Computed values

pristine Ru(0001), RuO4 adsorbed on a full inhibitor layer of butanethiol (bound by BuSH → C4H9S* + ½ H2; 5.7 per nm²), less one molecule per cell,, 1.57 nm² cell by r2SCAN+rVV10 => shortest distance from the molecule's O to the surface's Ru 1.99 Å, height of the precursor's Ru above the undisturbed layer's top heavy atom -3.4 Å, net Bader charge of the adsorbed molecule -1.18 e